Computed values

Q: What does r²SCAN+U give for Bi2MnCrO6 (space group P1, triclinic)?
A: The Mn spin moment magnitude (with SOC) is 3.36 μB, the Cr spin moment magnitude (with SOC) is 2.42 μB and the net spin magnetisation including spin-orbit coupling is 6.99 μB per formula unit.

Q: What does r2SCAN meta-GGA give for Sr2MgReN4 (space group P21/m, monoclinic)?
A: The Re spin moment magnitude (with SOC) is 0.22 μB.

Q: What does r2SCAN meta-GGA give for Pu2H3Se (space group P63/mmc)?
A: The Pu spin moment magnitude (with SOC) is 4.35 μB and the net spin magnetisation including spin-orbit coupling is 10.68 μB per formula unit.

Q: What does r²SCAN+U give for CsPbMoF6 (space group Imma)?
A: The Mo spin moment magnitude (with SOC) is 1.72 μB and the net spin magnetisation including spin-orbit coupling is 3.00 μB per formula unit.

Q: What does r²SCAN+rVV10 give for GdScSb (space group P4/nmm, tetragonal)?
A: The Gd spin moment magnitude (with SOC) is 7.30 μB, the Sc spin moment magnitude (with SOC) is 0.33 μB and the net spin magnetisation including spin-orbit coupling is 0.46 μB per formula unit.

Q: What does r2SCAN meta-GGA give for Ca2FePt2 (space group Immm, orthorhombic)?
A: The Fe spin moment magnitude (with SOC) is 3.13 μB and the Pt spin moment magnitude (with SOC) is 0.18 μB.

Task: estimate the r2SCAN meta-GGA result for Ag2Sc2PaS6 (space group C2/m).
Answer: Pa spin moment magnitude (with SOC) 0.70 μB

Task: estimate the r2SCAN meta-GGA result for CrTi2Te4 (space group C2/m, monoclinic).
Answer: Cr spin moment magnitude (with SOC) 3.63 μB, Ti spin moment magnitude (with SOC) 1.04 μB and net spin magnetisation including spin-orbit coupling 6.03 μB per formula unit

Q: What does r²SCAN+U give for KCdPuBr6 (space group P-31c)?
A: The Pu spin moment magnitude (with SOC) is 4.65 μB and the net spin magnetisation including spin-orbit coupling is 4.86 μB per formula unit.

Q: What does r2SCAN meta-GGA give for La5MnPb3 (space group Pbcm)?
A: The Mn spin moment magnitude (with SOC) is 4.34 μB and the net spin magnetisation including spin-orbit coupling is 1.98 μB per formula unit.

Q: What does r²SCAN+U give for TlNpSn2Cl8 (space group P-1)?
A: The Np spin moment magnitude (with SOC) is 3.57 μB and the net spin magnetisation including spin-orbit coupling is 3.88 μB per formula unit.

Q: What does r2SCAN meta-GGA give for Hf4MnRu5 (space group P4/mmm, tetragonal)?
A: The Mn spin moment magnitude (with SOC) is 3.88 μB.